We ran HSE on NaMgSF (Pnma) and found that its calculated least direct gap is 4.22 eV. We ran G0W0 with spin-orbit coupling on rhombohedral Sb2TeSe2 (R3m, No. 160) and found that its calculated band gap is 0.29 eV. We ran r²SCAN on the (111) surface of Lu2NiAl (Fm-3m) and found that its work function is 3.02 eV. When a (1 0 1)-oriented surface of orthorhombic SrGe (P2_12_12_1, No. 19) is calculated with r²SCAN, the surface energy is 0.61 J/m2. We ran r2SCAN+rVV10 on monoclinic LaTa3W2MoS12 (P2_1/m, No. 11) and found that its volume is 21.1 Å³/atom. We ran r2SCAN+rVV10 on monoclinic Na6Mg3Si4Se12 (P2, No. 3) and found that its density is 3.65 g/cm³, its energy above competing phases is 6 meV/atom and its cohesive energy is 3.66 eV/atom. We ran r²SCAN on a (1 0 2)-oriented surface of tetragonal Cd3BeS4 (I-42m, No. 121) and found that its surface energy is 0.48 J/m2. When tetragonal Li3NbS4 (I4_1/amd, No. 141) is calculated with HSE, the calculated least direct gap is 2.10 eV and the calculated band gap with spin-orbit coupling is 2.00 eV. When W2Co (P42/mnm) is calculated with r²SCAN, the volume is 14.1 Å³/atom. We ran r²SCAN on Fe2TaAl (I4/mmm) and found that its volume is 12.6 Å³/atom. When orthorhombic Lu2YN3 (Immm, No. 71) is calculated with r²SCAN, the calculated band gap is 0.34 eV. When orthorhombic Ni2GeSb (Pmmn, No. 59) is calculated with r²SCAN, the bulk modulus is 139 GPa. When CaGeAs (P4/nmm) is calculated with a learned potential, on slabs that it relaxed and DFT didn't, the mean surface energy of the equilibrium shape, from slabs that a learned potential relaxed and DFT didn't is 0.46 J/m², the share of the equilibrium shape on its main form of face, from slabs that a learned potential relaxed and DFT didn't is 62 %, the flatness of the equilibrium shape, from slabs that a learned potential relaxed and DFT didn't is 1.22, the elongation of the equilibrium shape, from slabs that a learned potential relaxed and DFT didn't is 1 and the sphericity of the equilibrium shape, from slabs that a learned potential relaxed and DFT didn't is 0.80. When Zr3InC2Bi (P2/m) is calculated with r²SCAN, the shear modulus is 55 GPa and the Young's modulus is 142 GPa. When a (2 0 1)-oriented surface of tetragonal Be7C2N2 (P-4m2, No. 115) is calculated with r²SCAN, the surface energy is 1.77 J/m2. We ran r²SCAN on Sr6Ni2MnMo3O18 (P-1) and found that its net moment is 0.00 μB/atom.